Simulation summary

HSE06 predicts that Cu on Zn's site next to N on O's site in wurtzite ZnO [P63mc] (charge +3, spin 1/2, about Cs symmetry, nucleus: Zn with 3 O at 1.91 Å, 3.16 Å from the atom with the most spin, mean of 2 alike) (remark: may be spin-contaminated) has a ⁶⁷Zn electric quadrupole coupling e²qQ/h of 53.2 MHz, a η of 0.03, a Voronoi spin population of the atom of 0.012 electrons, a s contribution to the site's PAW-sphere spin magnetisation of 0.001 electrons, a PAW-sphere p spin population of the atom of 0.004 electrons and an atomic d spin population ρd (PAW sphere) of 0.004 electrons.
DD-PBE0 on HSE06 geometries gives the nitrogen–nitrogen complex (NO–NO) in monoclinic InGaZnO4 [P2/m, #10] (Ga and Zn ordered in rows, charge +1, spin 1/2, on the O site with 2 Ga and 2 Zn at a mean 1.99 Å and the O site with 2 Ga and 2 Zn at a mean 1.99 Å, about C2h symmetry, nucleus: Zn with 4 O at 1.97 to 2.25 Å and 1 N at 2.29 Å, 2.29 Å from the atom with the most spin, mean of 4 alike) a ⁶⁷Zn electric quadrupole coupling e²qQ/h of 17.2 MHz and a Voronoi spin population of the atom of 0.023 electrons.